DFT-PBEsol gives Ga$_{3}$Pd$_{2}$U (space group P6/mmm) (remark: not the ground state) a magnetic moment per atom of 0.37 μ_B/atom.